First-principles data

HSE06 run on α-Al2O3 (R-3c), Ca on Al's site next to Y on Al's site, charge 0, spin 1/2, about C1 symmetry, nucleus: Al with 6 O at 1.84 to 1.98 Å, 1.98 Å from the atom with the most spin (remark: the isotropic part lacks core polarization) finished: ²⁷Al isotropic hyperfine coupling constant = -12.9 MHz, axial part b of the aluminum-27 hyperfine interaction (A∥ = A_iso + 2b) = 1.75 MHz
PBEsol on HSE06 geometries run on wurtzite AlN (P63mc), C on N's site next to Sc on Al's site, charge 0, spin 1/2, about C3v symmetry, nucleus: Al with 4 N at 1.90 to 1.91 Å, 2.84 Å from the atom with the most spin (remark: the isotropic part lacks core polarization) finished: ²⁷Al isotropic hyperfine coupling constant = 6.71 MHz, axial part b of the aluminum-27 hyperfine interaction (A∥ = A_iso + 2b) = 0.49 MHz